Computed values

ordered Cd₀.₂₅Hg₀.₇₅Se (space group P-43m) by hybrid DFT (HSE06) (remark: doubtful: it includes the strain energy of another functional's geometry) → energy of mixing ΔE_mix (reference states: CdSe and HgSe, both in space group F-43m) 7.885 meV per atom